crystal	functional	remark	migration barrier of the pair of substitutional Ca and a vacancy on Rh sites (along [1-10]) [eV]	migration barrier of the pair of substitutional Ca and a vacancy on Rh sites (along [33-2]) [eV]
Ca migration along the fcc Rh Σ11 (113)[1-10] symmetric tilt GB	r2SCAN meta-GGA	this method missed its lab check	2.59	3.10